DFT results

Q: What does DFT-r2SCAN give for an O atom (bonded to 3 In; 3.37 Å from the defect) at an O vacancy holding one H (charge -1; as H on metal; the missing O was bonded to 2 In and 1 Ga; nearest metals In at 1.6 Å, In at 2.1 Å, Ga at 2.4 Å, Zn at 3.6 Å and In at 3.9 Å) in amorphous InGaZnO_x (In/Ga/Zn molar ratio 10/1/1) (remark: such values missed their lab check; a learned potential made the glass; it may ionize in a larger cell; metals trap two of the electrons, and in HSE06 such forms are almost never as stable as charge +1)?
A: The NQCC C_Q for ¹⁷O is 5.28 MHz and the electric-field-gradient (EFG) asymmetry η is 0.63.

Q: What does r²SCAN with semicore states give for an O atom (bonded to 4 In at 2.10 to 2.24 Å) in a-In-Zn-O (cation ratio In:Zn = 5:1) (defect-free, quenched sample 7) (remark: such values missed their lab check; a learned potential made the glass)?
A: The NQCC C_Q for ¹⁷O is -2.03 MHz.

Task: estimate the LAK on r²SCAN geometries result for an O atom (bonded to 3 In at 2.05 to 2.26 Å) in amorphous InGaZnO_x (In/Ga/Zn molar ratio 5/1/3) (defect-free, quenched sample 5) (remark: such values missed their lab check; a learned potential made the glass).
Answer: NQCC C_Q for ¹⁷O 4.41 MHz

Task: estimate the LAK on r²SCAN geometries result for an O atom (bonded to 1 In and 3 Zn; 3.33 Å from the defect) at an O vacancy (charge 0; the missing O was bonded to 2 Ga and 1 Zn; nearest metals Ga at 1.3 Å, Zn at 1.9 Å, Ga at 2.7 Å, Zn at 2.8 Å and In at 3.4 Å) in amorphous In-Ga-Zn oxide (In:Ga:Zn = 2:1:2) (remark: such values missed their lab check; a learned potential made the glass; includes a lasting rearrangement of the glass).
Answer: NQCC C_Q for ¹⁷O 1.96 MHz